Simulation summary

We ran r2SCAN on Cu<sub>3</sub>N in Pm-3m, No. 221 and found that its distance between the nearest copper and nitrogen atoms is 1.89 Å.